crystal, space group, functional, result
platinum nickel silicide (Pt3NiSi4), No. 6, PET-OMat-S (machine-learned potential), volume 14.5 Å³/atom
ordered Mg0.2Cd0.8S, No. 119, GGA-PBEsol, ρ 4.330 g/cm³; mean nearest-neighbour distance 2.502 angstrom; a 4.106 angstrom; unit-cell edge length c 28.85 angstrom; avg. NN distance at the S site (4 neighbors) 2.510 angstrom